Simulation summary

With r²SCAN+rVV10, we obtain for Ga$_7$CoN$_8$ (space group P4/mmm, No. 123) (distant pair) (remark: doubtful: the run may have ended in a false, metastable or unconverged electronic or spin state) a computed energy gap between occupied and unoccupied states of 0.000 eV. Calculations on Ba3AlInO6 (space group Cmcm) with HSE (remark: doubtful: it includes the strain energy of another functional's geometry) yield a mixing energy relative to Ba$_3$In$_2$O$_6$ and Ba$_3$Al$_2$O$_6$ in the I4/mmm structure of -12.45 meV/atom.